GeBi2Sb2Te7 [P3m1], -3% biaxial strain in the (0001) plane by rev-vdW-DF2 => cell volume per atom 32 Å³/atom
Cd3GaN [Pm-3m] by r2SCAN+SOC => electronic density of states near the Fermi level (within about 0.2 eV) 0.538 states/eV per atom
KVO2S [P4mm] by PET-OMat-S (machine-learned potential) => min. optical phonon freq. at Γ (imag. as negative) -233.9 1/cm
double perovskite barium iron molybdate [Fm-3m], under an applied pressure of 4.5 GPa by PBE => magnetic moment per atom 0.4 μ_B/atom [measured: Ba2FeMoO6 (double perovskite, Fm-3m) at ambient pressure: saturation moment per atom 0.3 μB (polycrystal, high-field value, low temperature, SQUID magnetometry)]
Rb2ScAgCl6 [P4/mmm], +3% uniaxial strain parallel to [110] by SevenNet-l3i5 (machine-learned potential) => cell volume per atom 30 Å³/atom
Co3Ni4Cu [P3m1] by MACE-MPA-0 (machine-learned potential) => bulk modulus B_0 191 GPa
Mo2S3Se [P3m1], -3% uniaxial strain parallel to [0001] by GW (G0W0 from PBE) (remark: doubtful) => computed smallest direct gap 1.776 eV
In2TeP [Ama2] by WC => formation energy per atom 0.0 eV atom⁻¹
Sn2Ge3SiN8 [C2/m] by AM05 (remark: doubtful: it includes the strain energy of another functional's geometry) => formation energy per atom -0.1 eV atom⁻¹
Cu2ScAlO4 [C2/m] by PBE => cell volume per atom 12 Å³/atom
NbW4 [Fmmm], under uniaxial strain of -3% in the [010] direction, other dimensions fixed by PBEsol => average nearest-neighbor distance 2.691 Å, minimum first-shell coordination distance d_min of Nb 2.691 Å, maximum first-shell bond length around niobium 2.795 Å
Na3Cu5O4 [Cm], (001) in-plane biaxial strain of -2.4%, no out-of-plane cell relaxation by HSEsol => computed band-gap energy 2.3 eV
Zn6Cu2CO [P4/mmm] by PBE (remark: doubtful) => formation energy per atom 0.3 eV atom⁻¹
Ba2HgZnO4 [P4/mmm], biaxially strained by +2% in the (001) plane by PBE => min. optical phonon freq. at Γ (imag. as negative) 42.84 1/cm
La2MoSbS2 [P-4m2] by optB88-vdW (remark: doubtful: it includes the strain energy of another functional's geometry) => formation energy per atom -1.2 eV atom⁻¹
NaMoS3 [Pm-3m], under an applied pressure of 6 GPa by MACE-MPA-0 (machine-learned potential) => min. optical phonon freq. at Γ (imag. as negative) -140.7 1/cm
Pb2NbZrO6 [P4/mmm], biaxially strained by -1% in the (001) plane by PBE => strain perpendicular to the (001) plane 0.718 %
NbW2GeSi5 [Cm] by PET-OMat-S (machine-learned potential) => min. optical phonon freq. at Γ (imag. as negative) 120.4 1/cm
CsCdAs3O6 [R3] by MACE-MPA-0+D3(BJ) (machine-learned potential) => cell volume per atom 20 Å³/atom
Pt2GeSi [Pmc2_1], biaxially strained by +1% in the (001) plane by PBE => a-axis length 3.733 Å, unit-cell edge length b 6.151 Å, lattice constant c 5.686 Å, D_calc 12.49 g cm⁻³, average nearest-neighbor distance 2.458 Å, minimum first-shell coordination distance d_min of Pt 2.410 Å
CrTaTe4 [P-6m2] by rev-vdW-DF2 (remark: doubtful: the cells may be in different spin or electronic states, so their differences needn't come from the stated change) => electronic density of states near the Fermi level (within about 0.2 eV) 0.801 states/eV per atom
CsCl-type cesium auride [Pm-3m], under an applied pressure of 1 GPa by GLLB-SC => average electron effective mass 0.28 m_e
Ga3NP2 [P3m1] by PBEsol => bulk modulus B_0 99 GPa
Sr3CaMn2O8 [P4mm] by PBE+U => maximum local spin moment 3.010 μB